DFT results

DFT (LDA) run on trigonal CrFeAs2 [P-3m1] (remark: doubtful: the run may have ended in a false, metastable or unconverged electronic or spin state) finished: total magnetic moment per atom = 0.00 μB per atom